First-principles data

H2S at the clean hexagonal La2O3(0001) surface, undissociated, 0.83 molecules/nm²; r2SCAN+rVV10 (remark: at best metastable, as a reacted form is lower in r2SCAN+rVV10); shortest bond from adsorbate S to surface La: 3.30 angstrom; closest H···O hydrogen-bonding contact, adsorbate S-H as donor: 2.07 angstrom; largest S-H bond length change, adsorbed minus free molecule: 0.023 angstrom